the bond scission of adsorbed CHCHCCHCHC that gives CCHCHCCHC* and H* on ruthenium (10-11) was studied in harmonic transition-state theory on rev-vdW-DF2 (remark: this method missed its lab check on barriers), where its log₁₀ of the forward rate constant kf (s⁻¹) at 200 °C equals 9.6, its log₁₀ of the forward rate constant kf (s⁻¹) at 300 °C equals 10.3, its log₁₀ of the forward rate constant kf (s⁻¹) at 400 °C equals 10.7 and its log10 of the backward rate constant in site⁻¹ s⁻¹ at 300 °C and unit coverages equals 4.9.